Simulation summary

amorphous SiO2 with 4.1 OH per nm², N atom (in a molecule with no bond to the surface; bonded to 2 C and Si) of intact adsorbed SiH(NMe2)3, coverage 0.69 per nm² by r2SCAN ΔSCF on r2SCAN+rVV10 geometries (remark: its lab check passed, but had no case like this; one small patch, and a learned potential made the glass; the surface is metastable, as it has a lower form) => binding energy Eb of the nitrogen 1s level with respect to the vacuum level of the surface without adsorbates (calibrated to one measured line) 403.99 eV